Q: What does PBEsol give for Sr2NiGe3(111) surface [Fmmm, No. 69] (no spin)?
A: The work function φ is 3.50 eV.

Q: What does PBEsol give for the (110) surface of HfTi5C4 [C2/m]?
A: The work function φ is 3.64 eV.

Task: estimate the r2SCAN result for Lu2CoAl4Si2(001) surface [I4/mmm, No. 139] (no spin).
Answer: work function φ 2.89 eV

Q: What does r2SCAN+rVV10 give for YRh2(11-20) surface [P6_3/mmc, No. 194]?
A: The work function φ is 4.04 eV.

Task: estimate the r2SCAN result for the (110) surface of WMoSi4 [P4/mmm].
Answer: work function φ 4.17 eV

Task: estimate the r2SCAN result for Mn6Co5Ga(11-20) surface [P3m1, No. 156].
Answer: work function φ 4.52 eV

Q: What does r2SCAN give for FeCo6Al5(131) surface [Cmmm, No. 65]?
A: The work function φ is 4.36 eV.

Q: What does r2SCAN give for the (331) surface of HgPo [Fm-3m]?
A: The work function φ is 4.89 eV.

Task: estimate the r2SCAN result for Sc3CdN(110) surface [Pm-3m, No. 221].
Answer: work function φ 2.69 eV

Q: What does r2SCAN give for Li3Pd(331) surface [Fm-3m, No. 225]?
A: The work function φ is 3.04 eV.

Q: What does r2SCAN give for Li2CuSn(221) surface [Fm-3m, No. 225]?
A: The work function φ is 3.44 eV.

Q: What does r2SCAN give for Ti4ZnN2(10-14) surface [R-3m, No. 166]?
A: The work function φ is 3.80 eV.